First-principles data

[r2SCAN+rVV10] β-phase Si3N4(0001) covered by 6.0 OH and 6.0 NH per nm², inhibitor layer of butanal (bound by butanal + H* → C4H9O*), 1.50 nm² cell (remark: this method missed its lab check on layers' densities and losses; the slab has a lower form; this layer may not form): reaction energy per added molecule (from 4 to 4.7 per nm²) = -0.61 eV, reaction energy per added molecule (from 4.7 to 5.3 per nm²) = -0.82 eV, reaction energy per added molecule (from 5.3 to 6 per nm²) = -0.49 eV, reaction energy per added molecule (from 6 to 6.7 per nm²) = 4.03 eV
[rev-vdW-DF2] CCHCHCCCH2CC* + O* → CCHCHCCCHCC* + OH* on Ir(211) (remark: this method missed its lab check): activation barrier from the separately adsorbed reactants = 1.71 eV
[rev-vdW-DF2//r2SCAN+rVV10] HfCl4 at the H-terminated 4H-SiC(0001) surface, one H atom per topmost Si, coverage 1.02 per nm², intact (remark: not checked against measurements): adsorption energy (negative if bound) = -0.31 eV
[ωB97M-V/SMD//B3LYP-D4] Si–Si bond cleavage by aqueous HF2⁻ at the (100)-like SiH2-Si edge site of the H-terminated Si10 cage cluster, 3 further explicit waters, etchant at 1 mol/L, associative path (remark: this method missed its lab check): Gibbs energy of the reactant complex relative to the separated reactants (25 °C) = 26.1 kJ/mol, Gibbs energy of the first transition state relative to the separated reactants (Si-F forms and 2 H transfers, 25 °C) = 70.3 kJ/mol, Gibbs energy of the first intermediate relative to the separated reactants (adduct, 25 °C) = 52.6 kJ/mol, Gibbs energy of the second intermediate relative to the separated reactants (with the bond broken and a new group on the center, 25 °C) = 76.9 kJ/mol, Gibbs energy of the third transition state relative to the separated reactants (H transfer, 25 °C) = 77.1 kJ/mol, Gibbs energy of the product complex relative to the separated reactants (25 °C) = -55.0 kJ/mol